Relaxed structures from a DFT study of interstitial B at the Σ5 (310)[001] symmetric tilt grain boundary in CsCl-type NiAl; one B atom per 0.52 nm² of boundary, pulled along its normal at 0 K with the lateral lattice held, 112-site bicrystal 5.7 Å across at its narrowest with boundaries 13 Å apart

They can include metastable forms, forms that only their symmetry keeps from distorting, and reference structures, such as a clean host or a free molecule. Many lattices were held, and may come from another functional. Learned potentials proposed many of the starting structures, and made any amorphous part.

A periodic cell (56 Al and 56 Ni atoms), relaxed in PBEsol with the lattice held, which leaves a tensile stress of 15.2 GPa along z:
112
Lattice="5.7258 0 0 2.8629 9.0533 0 0 0 32.4087" pbc="T T T"
Al 1.425 2.534 2.039
Al 4.288 2.533 2.039
Ni 2.858 7.408 2.047
Ni 5.72 7.408 2.047
Al 4.289 8.933 3.228
Al 7.152 8.933 3.228
Ni 2.857 4.188 3.376
Ni 5.721 4.188 3.376
Al 4.289 6.183 3.897
Al 7.152 6.183 3.897
Ni 2.857 1.664 4.161
Ni 5.72 1.664 4.162
Ni 2.858 8.008 5.132
Ni 5.72 8.008 5.132
Al 1.426 3.502 5.236
Al 4.289 3.502 5.235
Ni 2.858 5.409 6.037
Ni 5.721 5.409 6.037
Al 1.426 0.815 6.123
Al 4.289 0.815 6.123
Ni 2.857 2.65 7.149
Ni 5.72 2.65 7.148
Al 4.289 7.206 7.081
Al 7.152 7.206 7.081
Ni 2.857 -0.001 8.087
Ni 5.72 0 8.087
Al 4.289 4.524 8.091
Al 7.152 4.524 8.091
Ni 2.858 6.401 9.026
Ni 5.721 6.401 9.026
Al 1.426 1.844 9.095
Al 4.289 1.844 9.096
Ni 5.72 3.636 10.15
Al 4.289 8.235 10.052
Al 7.152 8.235 10.052
Ni 2.857 3.636 10.15
Al 4.288 5.547 10.94
Al 7.151 5.547 10.939
Ni 2.857 1.041 11.045
Ni 5.72 1.041 11.044
Ni 2.857 7.385 12.014
Ni 5.72 7.385 12.014
Al 1.426 2.866 12.288
Al 4.289 2.866 12.287
Ni 2.857 4.865 12.801
Ni 5.72 4.865 12.801
Al 1.426 0.116 12.947
Al 4.289 0.116 12.946
Ni 2.858 1.634 14.135
Ni 5.721 1.634 14.135
Al 4.29 6.516 14.142
Al 7.153 6.516 14.142
Al 1.427 0.567 16.193
Al 4.29 0.567 16.193
Ni 2.859 7.426 16.197
Ni 5.722 7.426 16.197
Al 4.291 6.509 18.248
Al 7.153 6.509 18.248
Ni 2.858 1.629 18.253
Ni 5.721 1.629 18.253
Al 1.427 0.109 19.44
Al 4.29 0.109 19.44
Ni 2.858 4.858 19.588
Ni 5.721 4.858 19.588
Al 1.427 2.859 20.101
Al 4.29 2.859 20.101
Ni 2.858 7.379 20.375
Ni 5.721 7.379 20.375
Ni 2.858 1.034 21.343
Ni 5.721 1.034 21.343
Al 4.29 5.54 21.449
Al 7.152 5.54 21.449
Ni 2.858 3.629 22.238
Ni 5.721 3.628 22.238
Al 4.29 8.228 22.336
Al 7.153 8.228 22.336
Al 1.427 1.837 23.293
Al 4.29 1.837 23.293
Ni 2.859 6.393 23.362
Ni 5.722 6.394 23.362
Al 4.29 4.516 24.298
Al 7.153 4.516 24.298
Ni 5.721 9.045 24.302
Ni 8.584 9.045 24.301
Ni 2.858 2.642 25.241
Ni 5.721 2.642 25.241
Al 4.29 7.198 25.307
Al 7.153 7.198 25.307
Al 1.427 0.807 26.265
Al 4.29 0.807 26.266
Ni 2.859 5.401 26.351
Ni 5.721 5.401 26.352
Al 1.427 3.495 27.154
Al 4.29 3.495 27.154
Ni 2.858 8 27.255
Ni 5.721 8 27.255
Ni 2.858 1.656 28.228
Ni 5.721 1.656 28.228
Al 4.29 6.175 28.491
Al 7.153 6.175 28.49
Ni 2.859 4.18 29.014
Ni 5.721 4.18 29.014
Al 4.289 8.925 29.159
Al 7.152 8.924 29.159
Ni 2.858 7.4 30.34
Ni 5.72 7.4 30.34
Al 1.426 2.525 30.352
Al 4.289 2.525 30.352
Ni 2.858 1.611 32.401
Ni 5.72 1.611 32.402
Al 4.289 8.469 32.397
Al 7.152 8.47 32.396

A periodic cell (56 Al and 56 Ni atoms), relaxed in PBEsol with the lattice held, which leaves a tensile stress of 16.0 GPa along z:
112
Lattice="5.7258 0 0 2.8629 9.0533 0 0 0 33.1928" pbc="T T T"
Al 1.424 2.488 2.148
Al 4.287 2.488 2.148
Ni 5.72 7.461 2.149
Ni 2.857 7.452 2.163
Al 4.29 8.904 3.429
Al 7.151 8.904 3.429
Ni 2.857 4.145 3.528
Ni 5.721 4.145 3.529
Al 4.289 6.162 4.012
Al 7.152 6.162 4.013
Ni 2.858 1.645 4.332
Ni 5.721 1.645 4.331
Ni 2.858 7.971 5.333
Ni 5.72 7.973 5.336
Al 1.426 3.491 5.406
Al 4.289 3.491 5.405
Ni 2.857 5.401 6.203
Ni 5.72 5.403 6.195
Al 1.425 0.796 6.307
Al 4.289 0.796 6.307
Ni 2.857 2.647 7.321
Ni 5.72 2.647 7.322
Al 4.289 7.187 7.292
Al 7.151 7.187 7.292
Al 4.289 4.517 8.287
Al 7.151 4.517 8.287
Ni 5.72 9.044 8.287
Ni 8.583 9.044 8.288
Al 1.426 1.847 9.283
Al 4.288 1.847 9.283
Ni 2.858 6.387 9.252
Ni 5.721 6.388 9.255
Al 4.288 8.239 10.268
Al 7.152 8.239 10.268
Ni 2.857 3.632 10.378
Ni 5.72 3.633 10.373
Ni 2.857 1.063 11.24
Ni 5.72 1.063 11.24
Al 4.288 5.543 11.169
Al 7.151 5.543 11.17
Ni 2.856 7.39 12.245
Ni 5.719 7.39 12.241
Al 1.425 2.873 12.561
Al 4.288 2.873 12.561
Ni 2.856 4.889 13.046
Ni 5.719 4.89 13.047
Al 1.425 0.131 13.147
Al 4.288 0.131 13.145
Ni 2.857 1.581 14.417
Ni 5.719 1.58 14.419
Al 4.289 6.548 14.426
Al 7.152 6.548 14.426
Al 1.425 0.456 16.589
Al 4.287 0.456 16.585
Ni 2.856 7.359 16.586
Ni 5.72 7.36 16.586
Ni 2.854 1.577 18.749
Al 7.15 6.55 18.746
Al 4.288 6.55 18.746
Ni 5.719 1.58 18.753
Al 1.423 0.133 20.028
Al 4.286 0.134 20.028
Ni 2.855 4.893 20.127
Ni 5.718 4.893 20.126
Al 1.424 2.876 20.61
Al 4.286 2.876 20.609
Ni 2.854 7.393 20.93
Ni 5.717 7.393 20.93
Ni 2.855 1.066 21.932
Ni 5.718 1.066 21.932
Al 4.286 5.546 22.004
Al 7.149 5.546 22.004
Ni 2.855 3.635 22.796
Ni 5.718 3.635 22.795
Al 4.286 8.242 22.905
Al 7.149 8.242 22.905
Al 1.424 1.85 23.89
Al 4.287 1.85 23.89
Ni 2.856 6.391 23.919
Ni 5.718 6.391 23.92
Al 4.286 4.52 24.884
Al 7.15 4.52 24.885
Ni 5.718 9.048 24.885
Ni 8.582 9.047 24.886
Ni 2.855 2.65 25.852
Ni 5.718 2.651 25.852
Al 4.286 7.191 25.88
Al 7.149 7.191 25.88
Al 1.424 0.799 26.866
Al 4.287 0.799 26.866
Ni 2.855 5.405 26.973
Ni 5.718 5.404 26.971
Al 1.424 3.494 27.768
Al 4.287 3.494 27.767
Ni 2.856 7.975 27.837
Ni 5.718 7.974 27.839
Ni 2.856 1.647 28.841
Ni 5.719 1.647 28.841
Al 4.288 6.165 29.158
Al 7.151 6.165 29.158
Ni 2.856 4.148 29.644
Ni 5.719 4.149 29.644
Al 4.287 8.907 29.744
Al 7.151 8.907 29.744
Al 1.423 2.49 31.023
Al 4.286 2.49 31.023
Ni 2.856 7.461 31.02
Ni 5.719 7.455 31.013
Ni 2.856 1.678 33.182
Ni 5.719 1.678 33.182
Al 4.288 8.581 33.178
Al 7.151 8.581 33.182

A periodic cell (56 Al and 56 Ni atoms), relaxed in PBEsol with the lattice held, which leaves a tensile stress of 15.3 GPa along z:
112
Lattice="5.7258 0 0 2.8629 9.0533 0 0 0 30.4485" pbc="T T T"
Al 1.428 1.866 1.493
Al 4.291 1.866 1.493
Ni 2.859 6.179 1.767
Ni 5.722 6.179 1.767
Al 4.29 7.959 2.715
Al 7.153 7.959 2.715
Ni 2.859 3.355 2.981
Ni 5.722 3.355 2.981
Ni 2.859 0.772 3.553
Ni 5.722 0.772 3.552
Al 4.291 5.264 3.656
Al 7.154 5.264 3.656
Ni 2.859 7.126 4.679
Ni 5.722 7.126 4.679
Al 1.428 2.552 4.79
Al 4.291 2.552 4.79
Al 4.291 8.955 5.649
Al 7.154 8.955 5.649
Ni 2.86 4.449 5.676
Ni 5.723 4.449 5.676
Ni 2.86 1.704 6.725
Ni 5.723 1.705 6.725
Al 4.291 6.298 6.651
Al 7.154 6.298 6.65
Al 1.428 3.606 7.622
Al 4.291 3.606 7.622
Ni 2.859 8.123 7.69
Ni 5.722 8.123 7.69
Ni 2.86 5.45 8.606
Ni 5.723 5.45 8.607
Al 1.428 0.915 8.673
Al 4.291 0.915 8.673
Ni 2.859 2.816 9.569
Ni 5.722 2.816 9.568
Al 4.291 7.275 9.646
Al 7.154 7.275 9.646
Ni 2.859 0.071 10.619
Ni 5.722 0.071 10.619
Al 4.291 4.618 10.647
Al 7.154 4.618 10.647
Al 1.428 1.968 11.504
Al 4.291 1.967 11.504
Ni 2.86 6.446 11.618
Ni 5.723 6.446 11.617
Al 4.292 8.308 12.64
Al 7.155 8.308 12.64
Ni 2.86 3.747 12.744
Ni 5.723 3.746 12.746
Ni 2.86 1.164 13.315
Ni 5.723 1.164 13.314
Al 4.292 5.613 13.582
Al 7.155 5.613 13.581
Ni 2.86 7.391 14.528
Ni 5.723 7.392 14.528
Al 1.429 2.649 14.803
Al 4.292 2.649 14.803
Al 4.292 7.175 16.716
Al 7.155 7.174 16.716
Ni 2.861 2.861 16.991
Ni 5.724 2.861 16.991
Al 1.431 1.082 17.939
Al 4.294 1.082 17.939
Ni 2.862 5.689 18.208
Ni 5.724 5.689 18.208
Ni 2.862 8.269 18.776
Ni 5.725 8.269 18.775
Al 1.43 3.779 18.878
Al 4.293 3.778 18.878
Ni 2.862 1.916 19.902
Ni 5.725 1.916 19.902
Al 4.293 6.491 20.018
Al 7.155 6.491 20.018
Al 1.43 0.088 20.873
Al 4.293 0.088 20.873
Ni 2.86 4.593 20.901
Ni 5.723 4.593 20.901
Al 1.43 2.744 21.873
Al 4.292 2.744 21.873
Ni 2.861 7.341 21.953
Ni 5.724 7.341 21.953
Al 4.293 5.437 22.846
Al 7.156 5.437 22.846
Ni 2.862 0.919 22.916
Ni 5.725 0.919 22.916
Ni 2.861 3.591 23.827
Ni 5.724 3.591 23.827
Al 4.293 8.128 23.901
Al 7.156 8.128 23.901
Ni 2.862 6.224 24.794
Ni 5.725 6.225 24.793
Al 1.43 1.768 24.871
Al 4.293 1.767 24.871
Ni 2.862 8.974 25.847
Ni 5.725 8.974 25.847
Al 1.43 4.423 25.871
Al 4.293 4.423 25.871
Al 4.293 7.074 26.728
Al 7.155 7.074 26.728
Ni 2.861 2.596 26.845
Ni 5.724 2.595 26.845
Al 1.429 0.733 27.868
Al 4.292 0.733 27.868
Ni 2.86 5.293 27.965
Ni 5.723 5.293 27.966
Ni 2.861 7.876 28.539
Ni 5.724 7.875 28.539
Al 1.428 3.429 28.807
Al 4.291 3.429 28.807
Ni 2.86 1.651 29.755
Ni 5.723 1.65 29.755
Al 4.292 6.392 30.028
Al 7.155 6.391 30.028

A periodic cell (56 Al and 56 Ni atoms), relaxed in PBEsol with the lattice held, which leaves a tensile stress of 21.2 GPa along z:
112
Lattice="5.7258 0 0 2.8629 9.0533 0 0 0 30.2525" pbc="T T T"
Al 1.425 2.349 1.457
Al 4.287 2.349 1.457
Ni 2.856 6.782 1.5
Ni 5.718 6.78 1.498
Al 4.287 8.732 2.237
Al 7.149 8.732 2.235
Ni 2.856 4.245 2.286
Ni 5.718 4.244 2.291
Ni 2.855 1.528 3.467
Ni 5.718 1.529 3.467
Al 4.287 6.082 3.452
Al 7.15 6.083 3.451
Al 1.425 3.427 4.416
Al 4.287 3.426 4.417
Ni 2.855 7.976 4.395
Ni 5.718 7.975 4.402
Al 1.424 0.77 5.497
Al 4.288 0.77 5.498
Ni 2.856 5.286 5.479
Ni 5.719 5.285 5.474
Ni 2.856 2.645 6.503
Ni 5.719 2.647 6.507
Al 4.288 7.172 6.494
Al 7.15 7.172 6.495
Al 4.287 4.524 7.548
Al 7.15 4.524 7.549
Ni 5.719 9.05 7.547
Ni 8.582 9.05 7.553
Al 1.426 1.876 8.603
Al 4.287 1.876 8.603
Ni 2.857 6.401 8.588
Ni 5.719 6.402 8.598
Ni 2.858 3.764 9.624
Ni 5.719 3.762 9.614
Al 4.287 8.278 9.601
Al 7.151 8.277 9.6
Ni 2.858 1.073 10.7
Ni 5.719 1.072 10.693
Al 4.288 5.622 10.683
Al 7.151 5.621 10.683
Al 1.424 2.966 11.644
Al 4.29 2.966 11.645
Ni 2.857 7.52 11.636
Ni 5.72 7.519 11.627
Ni 2.857 4.807 12.799
Ni 5.719 4.802 12.823
Al 1.426 0.317 12.861
Al 4.288 0.317 12.863
Ni 2.856 2.271 13.596
Ni 5.721 2.268 13.599
Al 4.289 6.7 13.645
Al 7.15 6.7 13.644
Al 1.426 3.84 15.118
Al 4.29 3.839 15.115
Ni 2.856 8.312 15.106
Ni 5.717 8.314 15.126
Ni 2.858 2.266 16.633
Ni 5.721 2.267 16.635
Al 4.288 6.699 16.586
Al 7.152 6.7 16.585
Al 1.426 0.315 17.369
Al 4.29 0.315 17.371
Ni 2.857 4.802 17.412
Ni 5.721 4.804 17.423
Al 1.427 2.965 18.586
Al 4.289 2.966 18.585
Ni 2.858 7.518 18.602
Ni 5.721 7.519 18.598
Ni 2.858 1.072 19.533
Ni 5.721 1.073 19.534
Al 4.289 5.621 19.547
Al 7.153 5.62 19.547
Ni 2.858 3.763 20.614
Ni 5.72 3.764 20.609
Al 4.289 8.278 20.629
Al 7.151 8.278 20.629
Al 1.425 1.877 21.628
Al 4.288 1.877 21.628
Ni 2.857 6.402 21.634
Ni 5.72 6.401 21.635
Al 4.288 4.525 22.683
Al 7.151 4.525 22.682
Ni 5.72 9.051 22.683
Ni 8.583 9.052 22.679
Ni 2.857 2.649 23.724
Ni 5.72 2.648 23.726
Al 4.288 7.173 23.735
Al 7.151 7.174 23.735
Al 1.425 0.772 24.732
Al 4.288 0.772 24.732
Ni 2.856 5.288 24.754
Ni 5.72 5.288 24.753
Al 1.425 3.429 25.814
Al 4.287 3.429 25.814
Ni 2.856 7.977 25.834
Ni 5.719 7.977 25.828
Ni 2.856 1.531 26.76
Ni 5.719 1.531 26.762
Al 4.288 6.085 26.779
Al 7.15 6.085 26.78
Ni 2.856 4.249 27.947
Ni 5.719 4.248 27.944
Al 4.287 8.735 27.992
Al 7.15 8.736 27.993
Ni 2.856 6.786 28.731
Ni 5.719 6.786 28.732
Al 1.425 2.351 28.773
Al 4.288 2.351 28.773
Ni 2.859 0.73 30.238
Ni 5.72 0.733 30.24
Al 4.286 5.204 30.238
Al 7.15 5.204 30.239

A periodic cell (56 Al and 56 Ni atoms), relaxed in RPBE with the lattice held, which leaves a tensile stress of 0.1 GPa along z:
112
Lattice="5.8323 0 0 2.9162 9.2217 0 0 0 26.6223" pbc="T T T"
Ni 2.91 1.048 0
Ni 5.826 1.047 0.003
Al 4.369 5.499 0.001
Al 7.285 5.499 0.001
Ni 2.911 7.325 1.212
Ni 5.827 7.324 1.212
Al 1.452 2.772 1.294
Al 4.369 2.772 1.294
Al 1.453 0.003 1.876
Al 4.368 0.003 1.875
Ni 2.911 4.66 2.041
Ni 5.828 4.661 2.041
Ni 2.911 1.798 3.015
Ni 5.827 1.798 3.015
Al 4.369 6.455 2.976
Al 7.286 6.455 2.976
Ni 2.911 8.327 3.8
Ni 5.828 8.327 3.801
Al 1.454 3.683 3.921
Al 4.37 3.684 3.921
Al 1.454 0.906 4.822
Al 4.369 0.906 4.822
Ni 2.912 5.532 4.817
Ni 5.828 5.532 4.816
Al 4.37 7.399 5.689
Al 7.286 7.399 5.689
Ni 2.912 2.743 5.787
Ni 5.828 2.743 5.786
Al 4.371 4.608 6.658
Al 7.286 4.608 6.658
Ni 5.829 9.219 6.656
Ni 8.744 9.219 6.656
Ni 2.912 6.474 7.528
Ni 5.829 6.474 7.528
Al 1.454 1.817 7.625
Al 4.371 1.817 7.626
Ni 2.913 3.683 8.499
Ni 5.829 3.683 8.5
Al 4.371 8.31 8.491
Al 7.288 8.31 8.491
Al 4.371 5.532 9.394
Al 7.287 5.532 9.394
Ni 2.913 0.89 9.514
Ni 5.83 0.89 9.513
Al 1.455 2.761 10.34
Al 4.371 2.761 10.34
Ni 2.914 7.418 10.298
Ni 5.829 7.418 10.298
Ni 2.913 4.556 11.273
Ni 5.829 4.556 11.274
Al 4.372 9.213 11.436
Al 7.288 9.213 11.436
Al 4.372 6.446 12.02
Al 7.288 6.446 12.02
Ni 2.913 1.89 12.104
Ni 5.83 1.891 12.104
Al 1.457 3.72 13.313
Al 4.373 3.721 13.313
Ni 2.915 8.173 13.312
Ni 5.831 8.172 13.312
Ni 2.914 1.893 14.523
Ni 5.83 1.893 14.523
Al 4.372 6.447 14.606
Al 7.288 6.448 14.606
Al 4.372 9.215 15.188
Al 7.288 9.215 15.189
Ni 2.913 4.558 15.353
Ni 5.829 4.558 15.353
Al 1.456 2.764 16.286
Al 4.371 2.764 16.287
Ni 2.914 7.421 16.327
Ni 5.829 7.42 16.328
Ni 2.914 0.891 17.111
Ni 5.83 0.892 17.112
Al 4.371 5.535 17.232
Al 7.287 5.535 17.232
Ni 2.913 3.686 18.127
Ni 5.83 3.686 18.128
Al 4.371 8.313 18.135
Al 7.288 8.313 18.135
Al 1.455 1.819 19
Al 4.371 1.82 19
Ni 2.913 6.476 19.098
Ni 5.83 6.476 19.098
Ni 2.913 0.001 19.967
Ni 5.829 0 19.97
Al 4.371 4.611 19.968
Al 7.287 4.611 19.969
Ni 2.912 2.746 20.839
Ni 5.828 2.746 20.839
Al 4.371 7.402 20.937
Al 7.286 7.402 20.937
Al 1.454 0.909 21.803
Al 4.369 0.909 21.803
Ni 2.912 5.535 21.811
Ni 5.828 5.535 21.81
Al 1.455 3.687 22.704
Al 4.37 3.686 22.705
Ni 2.912 8.33 22.825
Ni 5.828 8.33 22.826
Ni 2.912 1.8 23.611
Ni 5.828 1.802 23.608
Al 4.37 6.459 23.651
Al 7.286 6.458 23.651
Ni 2.912 4.664 24.584
Ni 5.828 4.663 24.584
Al 1.452 0.007 24.748
Al 4.369 0.007 24.748
Al 1.452 2.774 25.331
Al 4.369 2.774 25.331
Ni 2.911 7.329 25.415
Ni 5.828 7.329 25.416

A periodic cell (56 Al and 56 Ni atoms), relaxed in RPBE with the lattice held, which leaves a tensile stress of 5.7 GPa along z:
112
Lattice="5.8323 0 0 2.9162 9.2217 0 0 0 27.421" pbc="T T T"
Ni 2.909 0.959 0
Ni 5.825 0.96 -0.001
Al 4.367 5.438 0.002
Al 7.283 5.438 0.002
Ni 2.91 7.255 1.249
Ni 5.826 7.255 1.249
Al 1.451 2.696 1.326
Al 4.367 2.696 1.326
Al 4.367 9.169 1.951
Al 7.284 9.168 1.951
Ni 2.91 4.596 2.093
Ni 5.826 4.595 2.093
Ni 2.91 1.758 3.114
Ni 5.825 1.759 3.115
Al 4.368 6.405 3.07
Al 7.284 6.406 3.07
Ni 2.91 8.287 3.913
Ni 5.825 8.287 3.913
Al 1.453 3.648 4.031
Al 4.368 3.647 4.032
Al 1.452 0.881 4.972
Al 4.368 0.88 4.972
Ni 2.91 5.5 4.957
Ni 5.827 5.5 4.957
Al 4.369 7.379 5.86
Al 7.285 7.379 5.86
Ni 2.91 2.73 5.951
Ni 5.827 2.729 5.95
Al 4.369 4.607 6.858
Al 7.285 4.607 6.858
Ni 5.827 9.218 6.856
Ni 8.743 9.219 6.856
Ni 2.911 6.486 7.763
Ni 5.828 6.486 7.763
Al 1.453 1.836 7.853
Al 4.369 1.836 7.853
Al 4.37 8.335 8.741
Al 7.286 8.335 8.741
Ni 2.912 3.715 8.759
Ni 5.828 3.714 8.759
Al 4.369 5.568 9.682
Al 7.285 5.568 9.682
Ni 2.912 0.929 9.801
Ni 5.828 0.93 9.8
Al 1.454 2.809 10.647
Al 4.37 2.809 10.647
Ni 2.912 7.457 10.599
Ni 5.829 7.457 10.599
Ni 2.912 4.619 11.621
Ni 5.828 4.619 11.621
Al 1.454 0.047 11.76
Al 4.37 0.047 11.761
Al 4.371 6.52 12.387
Al 7.287 6.52 12.387
Ni 2.912 1.959 12.468
Ni 5.828 1.958 12.467
Al 1.455 3.78 13.712
Al 4.371 3.78 13.712
Ni 2.913 8.258 13.71
Ni 5.829 8.258 13.714
Ni 2.912 1.962 14.96
Ni 5.828 1.963 14.959
Al 4.371 6.521 15.037
Al 7.288 6.521 15.036
Al 1.455 0.05 15.663
Al 4.371 0.05 15.663
Ni 2.912 4.621 15.802
Ni 5.828 4.621 15.804
Al 1.454 2.812 16.78
Al 4.37 2.812 16.78
Ni 2.912 7.46 16.825
Ni 5.829 7.46 16.823
Ni 2.912 0.932 17.625
Ni 5.828 0.933 17.623
Al 4.37 5.57 17.742
Al 7.286 5.57 17.742
Ni 2.912 3.718 18.668
Ni 5.828 3.718 18.668
Al 4.37 8.338 18.682
Al 7.287 8.337 18.682
Al 1.453 1.839 19.571
Al 4.37 1.839 19.571
Ni 2.912 6.488 19.66
Ni 5.828 6.489 19.66
Ni 2.912 -0.001 20.565
Al 4.369 4.611 20.568
Al 7.285 4.611 20.569
Ni 8.744 9.22 20.569
Ni 2.911 2.733 21.474
Ni 5.827 2.732 21.474
Al 4.369 7.381 21.563
Al 7.285 7.382 21.563
Al 1.453 0.883 22.451
Al 4.368 0.883 22.452
Ni 2.911 5.504 22.47
Ni 5.827 5.505 22.471
Al 1.453 3.651 23.393
Al 4.368 3.651 23.393
Ni 2.911 8.288 23.51
Ni 5.826 8.288 23.511
Ni 2.91 1.761 24.309
Ni 5.827 1.762 24.308
Al 4.368 6.41 24.358
Al 7.285 6.41 24.358
Ni 2.91 4.6 25.335
Ni 5.827 4.6 25.33
Al 4.367 9.172 25.469
Al 7.283 9.172 25.47
Al 1.451 2.699 26.098
Al 4.368 2.699 26.097
Ni 2.909 7.262 26.179
Ni 5.827 7.26 26.179

A periodic cell (56 Al and 56 Ni atoms), relaxed in RPBE with the lattice held, which leaves a tensile stress of 9.9 GPa along z:
112
Lattice="5.8323 0 0 2.9162 9.2217 0 0 0 28.2197" pbc="T T T"
Ni 2.91 0.862 0
Ni 5.826 0.86 -0.001
Al 4.368 5.368 0
Al 7.284 5.368 -0.001
Ni 2.911 7.173 1.284
Ni 5.828 7.173 1.283
Al 1.452 2.605 1.357
Al 4.37 2.606 1.357
Al 4.369 9.097 2.033
Al 7.285 9.097 2.032
Ni 2.912 4.523 2.136
Ni 5.828 4.525 2.132
Ni 2.912 1.709 3.213
Ni 5.827 1.707 3.215
Al 4.369 6.35 3.158
Al 7.286 6.35 3.159
Ni 2.911 8.235 4.042
Ni 5.827 8.235 4.039
Al 1.454 3.608 4.134
Al 4.37 3.608 4.134
Al 1.454 0.849 5.119
Al 4.369 0.849 5.119
Ni 2.912 5.465 5.093
Ni 5.827 5.466 5.094
Al 4.37 7.354 6.039
Al 7.286 7.353 6.039
Ni 2.912 2.719 6.1
Ni 5.829 2.718 6.099
Al 4.37 4.607 7.055
Al 7.286 4.607 7.054
Ni 5.829 9.219 7.057
Ni 8.744 9.218 7.053
Ni 2.912 6.495 8.009
Ni 5.829 6.495 8.009
Al 1.454 1.86 8.07
Al 4.371 1.86 8.07
Ni 2.913 3.748 9.016
Ni 5.829 3.748 9.016
Al 4.37 8.365 8.99
Al 7.287 8.365 8.991
Al 4.37 5.607 9.975
Al 7.286 5.606 9.975
Ni 2.913 0.979 10.067
Ni 5.83 0.979 10.069
Ni 2.913 7.507 10.897
Ni 5.829 7.505 10.893
Al 1.455 2.865 10.951
Al 4.371 2.865 10.951
Ni 2.912 4.691 11.976
Ni 5.829 4.691 11.975
Al 1.456 0.118 12.076
Al 4.371 0.117 12.076
Ni 2.913 2.041 12.826
Ni 5.829 2.041 12.826
Al 4.372 6.609 12.752
Al 7.287 6.61 12.752
Al 1.456 3.847 14.11
Al 4.372 3.848 14.109
Ni 2.913 8.355 14.105
Ni 5.83 8.354 14.113
Ni 2.913 2.042 15.393
Ni 5.828 2.043 15.394
Al 4.37 6.61 15.467
Al 7.288 6.61 15.467
Al 1.454 0.119 16.142
Al 4.371 0.119 16.143
Ni 2.912 4.691 16.242
Ni 5.829 4.692 16.245
Al 1.454 2.866 17.268
Al 4.37 2.866 17.269
Ni 2.913 7.508 17.325
Ni 5.828 7.508 17.322
Ni 5.828 0.98 18.15
Ni 2.913 0.98 18.152
Al 4.37 5.608 18.244
Al 7.286 5.608 18.244
Ni 2.912 3.749 19.203
Ni 5.828 3.751 19.204
Al 4.37 8.366 19.228
Al 7.286 8.366 19.229
Al 1.453 1.862 20.149
Al 4.37 1.861 20.15
Ni 2.911 6.498 20.209
Ni 5.827 6.497 20.21
Al 4.369 4.609 21.165
Al 7.285 4.609 21.164
Ni 5.827 9.219 21.165
Ni 8.744 9.219 21.165
Ni 2.911 2.72 22.119
Ni 5.828 2.72 22.119
Al 4.369 7.355 22.18
Al 7.285 7.355 22.18
Al 1.453 0.85 23.101
Al 4.369 0.851 23.1
Ni 2.911 5.467 23.125
Ni 5.827 5.466 23.127
Al 1.454 3.609 24.086
Al 4.369 3.609 24.086
Ni 2.91 8.236 24.178
Ni 5.827 8.236 24.178
Ni 2.911 1.709 25.006
Ni 5.827 1.71 25.006
Al 4.369 6.351 25.061
Al 7.286 6.351 25.061
Ni 2.911 4.526 26.088
Ni 5.827 4.525 26.084
Al 4.369 9.099 26.185
Al 7.285 9.098 26.185
Al 1.452 2.607 26.863
Al 4.368 2.607 26.862
Ni 2.911 7.176 26.936
Ni 5.827 7.175 26.936

A periodic cell (56 Al and 56 Ni atoms), relaxed in RPBE with the lattice held, which leaves a tensile stress of 13.3 GPa along z:
112
Lattice="5.8323 0 0 2.9162 9.2217 0 0 0 29.0183" pbc="T T T"
Ni 2.911 7.091 1.324
Ni 5.827 7.09 1.324
Al 1.452 2.521 1.388
Al 4.368 2.522 1.388
Al 4.368 9.026 2.11
Al 7.284 9.026 2.11
Ni 2.91 4.455 2.174
Ni 5.827 4.454 2.177
Al 4.369 6.297 3.248
Al 7.285 6.298 3.248
Ni 2.91 1.656 3.311
Ni 5.826 1.656 3.309
Al 1.453 3.569 4.234
Al 4.368 3.569 4.234
Ni 2.91 8.188 4.175
Ni 5.827 8.189 4.175
Ni 2.91 5.437 5.232
Ni 5.826 5.437 5.231
Al 1.452 0.824 5.265
Al 4.368 0.823 5.264
Ni 2.911 2.714 6.25
Al 4.369 7.335 6.218
Al 7.285 7.335 6.218
Ni 5.826 2.714 6.25
Ni 8.743 9.221 7.25
Ni 2.91 -0.001 7.251
Al 4.368 4.61 7.251
Al 7.285 4.61 7.251
Ni 5.827 6.505 8.25
Al 1.452 1.884 8.282
Al 4.368 1.884 8.282
Ni 2.91 6.505 8.252
Al 4.369 8.396 9.236
Al 7.285 8.396 9.236
Ni 2.91 3.782 9.27
Ni 5.827 3.782 9.27
Ni 2.911 1.031 10.325
Ni 5.827 1.031 10.326
Al 4.369 5.65 10.266
Al 7.285 5.65 10.267
Ni 2.911 7.563 11.189
Ni 5.827 7.564 11.192
Al 1.453 2.922 11.254
Al 4.369 2.922 11.253
Ni 2.911 4.765 12.326
Ni 5.826 4.765 12.325
Al 1.452 0.193 12.39
Al 4.369 0.193 12.39
Al 4.369 6.698 13.112
Al 7.286 6.697 13.112
Ni 2.91 2.128 13.178
Ni 5.827 2.128 13.178
Al 1.453 3.913 14.504
Al 4.37 3.913 14.504
Ni 2.91 8.435 14.509
Ni 5.826 8.435 14.5
Ni 2.911 2.128 15.832
Ni 5.826 2.128 15.832
Al 4.369 6.698 15.897
Al 7.285 6.698 15.897
Al 1.453 0.194 16.619
Al 4.368 0.193 16.62
Ni 2.91 4.764 16.682
Ni 5.826 4.764 16.684
Al 1.452 2.922 17.756
Al 4.368 2.922 17.756
Ni 2.911 7.564 17.818
Ni 5.827 7.563 17.82
Ni 2.91 1.032 18.685
Ni 5.827 1.032 18.683
Al 4.368 5.65 18.743
Al 7.285 5.65 18.742
Ni 2.91 3.782 19.74
Ni 5.827 3.782 19.738
Al 4.368 8.396 19.774
Al 7.285 8.396 19.773
Al 1.451 1.885 20.727
Al 4.368 1.885 20.727
Ni 2.91 6.506 20.758
Ni 5.826 6.506 20.759
Ni 2.91 0 21.757
Ni 5.826 0 21.76
Al 4.368 4.61 21.759
Al 7.284 4.611 21.759
Ni 2.91 2.716 22.759
Ni 5.826 2.715 22.761
Al 4.369 7.336 22.79
Al 7.285 7.336 22.791
Al 1.452 0.825 23.744
Al 4.367 0.824 23.745
Ni 2.91 5.438 23.78
Ni 5.826 5.439 23.777
Al 1.452 3.57 24.776
Al 4.369 3.57 24.776
Ni 2.91 8.189 24.831
Ni 5.826 8.189 24.834
Ni 2.91 1.657 25.7
Ni 5.826 1.657 25.698
Al 4.368 6.298 25.762
Al 7.284 6.299 25.762
Ni 2.91 4.456 26.832
Ni 5.826 4.457 26.838
Al 4.368 9.027 26.898
Al 7.284 9.027 26.898
Al 1.451 2.522 27.621
Al 4.368 2.522 27.621
Ni 2.91 7.092 27.687
Ni 5.826 7.093 27.687
Ni 2.912 0.784 29.012
Ni 5.828 0.784 29.014
Al 4.367 5.307 29.014
Al 7.283 5.307 29.014
